Formula & Theory & Remark & Net magnetic moment [μB/atom] \\
\hline
layered perovskite Sr2RuO4 & r2SCAN & the magnetic order is undecided & 0.3 \\